Calculated properties

Task: estimate the DD-PBE0 on HSE06 geometries result for a pair made of a chlorine-for-carbon substitution and a vanadium-for-silicon substitution in 4H-SiC (space group P63mc) (4H polytype, charge +3, spin 1/2, on the quasi-cubic site of C and the quasi-cubic site of Si, about Cs symmetry, nucleus: V with 4 C at 1.88 to 2.22 Å, 1 Cl at 2.47 Å and 3 Si at 2.57 to 2.62 Å, part of the defect and with the most spin) (remark: transition-metal guests' couplings missed their lab check; the orbital term is left out, and may be large).
Answer: isotropic hyperfine constant a_iso of vanadium-51 -111 MHz and A_dip(⁵¹V) (A∥ = A_iso + 2A_dip) -86.2 MHz